First-principles data

PBE+D3(BJ) run on 1T-PtSe2 (P-3m1), +3% biaxial strain in the (0001) plane finished: a-axis lattice constant = 3.885 Å, unit cell dimension c = 4.634 Å, mass density = 9.679 g/cc, average distance from each atom to its closest neighbor = 2.553 Å, min. Se–1NN distance = 2.553 Å, maximum distance from Se to its first-shell neighbors = 2.553 Å; vs measured: unstrained PtSe2 (P-3m1): density = 9.53 g/cm³; unstrained PtSe2 (trigonal, C6, P-3m1): a = 3.724, c = 5.062 Å
GGA-PBE run on CrVS4 (Imma), at 2 GPa finished: a-axis lattice constant = 6.445 Å, lattice constant b = 6.875 Å, unit cell dimension c = 9.184 Å, mass density = 3.774 g/cc, average distance from each atom to its closest neighbor = 2.343 Å, mean S-site bond distance (CN = 3) = 2.347 Å
GGA-PBE run on Si8C7Ge (Pm), -0.5% (001) biaxial strain finished: a-axis lattice constant = 5.547 Å, lattice constant b = 3.137 Å, unit cell dimension c = 10.61 Å, mass density = 3.429 g/cc, average distance from each atom to its closest neighbor = 1.923 Å, min. Ge–1NN distance = 2.206 Å
GGA-PBE run on Tm6Hf3V4Pt (P6_3/mmc) finished: a-axis lattice constant = 8.960 Å, unit cell dimension c = 9.109 Å
GGA-PBEsol run on Li3Cu4NbO8 (C2/m), +2.4% uniaxial strain parallel to [001] finished: a-axis lattice constant = 10.81 Å, lattice constant b = 5.636 Å, unit cell dimension c = 5.969 Å, mass density = 5.341 g/cc, average distance from each atom to its closest neighbor = 1.986 Å, min. O–1NN distance = 1.939 Å
GGA-PBE run on ZnCr2Se4 (Fd-3m), -1.6% uniaxial strain along [111] finished: a-axis lattice constant = 10.56 Å, mass density = 5.471 g/cc, average distance from each atom to its closest neighbor = 2.492 Å, min. Cr–1NN distance = 2.534 Å, maximum distance from Cr to its first-shell neighbors = 2.539 Å, average transverse strain = 0.431 %; vs measured: unstrained ZnCr2Se4 (spinel, Fd-3m): a = 10.44 Å, density = 5.55 g/cm³ (X-ray)
GGA-PBEsol run on HfSnSe4, two-dimensional (2D) nanosheet finished: a-axis lattice constant = 3.713 Å, lattice constant b = 6.636 Å, average distance from each atom to its closest neighbor = 2.675 Å, thickness excluding van der Waals radii = 3.178 Å
GGA-PBEsol run on Ag5CuSn2 (Pmm2), -3% (100) biaxial strain finished: a-axis lattice constant = 4.884 Å, lattice constant b = 5.647 Å, unit cell dimension c = 4.947 Å, mass density = 10.23 g/cc, average distance from each atom to its closest neighbor = 2.793 Å, min. Sn–1NN distance = 2.810 Å
DFT-LDA run on SnSiO4 (C2) finished: a-axis lattice constant = 5.148 Å, lattice constant b = 9.212 Å, unit cell dimension c = 8.683 Å, mass density = 3.400 g/cc, average distance from each atom to its closest neighbor = 1.691 Å, ∠(a, c) of the conventional cell = 90.13 deg
GGA-PBE run on Ag9InSnBi (P3m1) finished: a-axis lattice constant = 6.080 Å, unit cell dimension c = 7.455 Å, mass density = 9.832 g/cc, average distance from each atom to its closest neighbor = 2.990 Å, min. Sn–1NN distance = 3.002 Å, maximum distance from Sn to its first-shell neighbors = 3.041 Å
r²SCAN run on RuCoSi4 (R-3m), at 5 GPa finished: a-axis lattice constant = 3.684 Å, unit cell dimension c = 20.41 Å, mass density = 5.657 g/cc, average distance from each atom to its closest neighbor = 2.285 Å, min. Co–1NN distance = 2.231 Å, maximum distance from Co to its first-shell neighbors = 2.295 Å
DFT-LDA run on InAl3C3 (P-6m2), +1% uniaxial strain parallel to [0001] finished: a-axis lattice constant = 3.372 Å, unit cell dimension c = 9.447 Å, mass density = 4.138 g/cc, average distance from each atom to its closest neighbor = 2.003 Å, min. C–1NN distance = 1.947 Å, maximum distance from C to its first-shell neighbors = 2.137 Å
GGA-PBE run on CdZnTe2 (P3m1), -0.75% (0001) biaxial strain finished: a-axis lattice constant = 4.475 Å, unit cell dimension c = 7.492 Å, mass density = 5.534 g/cc, average distance from each atom to its closest neighbor = 2.723 Å, min. Te–1NN distance = 2.679 Å, maximum distance from Te to its first-shell neighbors = 2.852 Å
GGA-PBEsol run on MgZn2In2O6 (R3m) finished: a-axis lattice constant = 3.420 Å, unit cell dimension c = 41.64 Å, mass density = 5.678 g/cc, average distance from each atom to its closest neighbor = 1.999 Å, min. Zn–1NN distance = 1.942 Å, maximum distance from Zn to its first-shell neighbors = 2.054 Å
r²SCAN run on K2Sn2Se5 (C2/c), at 3 GPa finished: a-axis lattice constant = 11.30 Å, lattice constant b = 7.774 Å, unit cell dimension c = 11.89 Å, mass density = 4.750 g/cc, average distance from each atom to its closest neighbor = 2.691 Å, min. K–1NN distance = 3.175 Å
rVV10 run on Al2B2N3As (Pmm2) finished: a-axis lattice constant = 3.038 Å, lattice constant b = 7.084 Å, unit cell dimension c = 5.334 Å, mass density = 2.785 g/cc, average distance from each atom to its closest neighbor = 1.698 Å